Compound & Case & Functional & Remark & Result \\
\hline
gas-phase silylation Pt(acac)2 + SiH4 → Pt(SiH3)(acac) + Hacac & Hacac: acetylacetone (enol), acac: acetylacetonate & ωB97M-V//ωB97X-D3(BJ) & not checked against measurements; a species has a lower, rearranged form & enthalpy of reaction at 298 K 97.8 kJ/mol; reaction free energy ΔG at 100 °C and 1 bar 66.2 kJ/mol; reaction free energy ΔG at 200 °C and 1 bar 57.3 kJ/mol; reaction free energy ΔG at 300 °C and 1 bar 48.2 kJ/mol; reaction free energy ΔG at 400 °C and 1 bar 39.1 kJ/mol \\
the gas-phase reaction Al(CH3)F2 → AlF + CH3F & - & optB88-vdW//PBE0-D3(BJ) & not checked against measurements & reaction enthalpy at 298 K 317.8 kJ/mol \\
the gas-phase abstraction Ru(cymene)(tmm) + H → Ru(cyclo[C(CH(CH2)(CH3))CHCHC(CH3)CHCH])(tmm) + H2 & cymene: p-cymene, tmm: trimethylenemethane & PW6B95-D3(BJ)//ωB97X-D3(BJ) & the same calculation in ωB97M-V missed its lab check on transition metals' reaction enthalpies & enthalpy of reaction at 298 K -11.0 kJ/mol \\
the gas-phase reaction Se(NEt2)2 → Se(NHEt)(NEt2) + C2H4 & - & r²SCAN-D4//PBE0-D3(BJ) & not checked against measurements & reaction enthalpy at 298 K 81.9 kJ/mol \\
the gas-phase reaction Ru(dmpd)2 → Ru(CH3C(CH2)CHC(CH2)CH2)(dmpd) + H & dmpd: 2,4-dimethylpentadienyl & r²SCAN+rVV10//PBE0-D3(BJ) & not checked against measurements & reaction enthalpy at 298 K 364.8 kJ/mol \\
gas-phase reaction SnMe(NMe2)3 + NH3 → Sn(NH2)(NMe2)3 + CH4 & - & ωB97M(2)//PBE0-D3(BJ) & not checked against measurements & reaction enthalpy at 298 K -21.0 kJ/mol \\
exchange reaction MoO$_{2}$F$_{2}$(g) + AlH(CH$_{3}$)$_{2}$(g) → MoH(O)$_{2}$F(g) + Al(CH$_{3}$)$_{2}$F(g) & - & PW6B95-D3(BJ)//ωB97X-D3(BJ) & not checked against measurements & enthalpy of reaction at 298 K -70.7 kJ/mol \\
the gas-phase oxidative addition PtCl2(CO)2 + H2O → PtH(OH)Cl2(CO)2 & - & r²SCAN-D4//ωB97X-D3(BJ) & the same calculation in ωB97M-V missed its lab check on transition metals' reaction enthalpies & enthalpy of reaction at 298 K 186.9 kJ/mol \\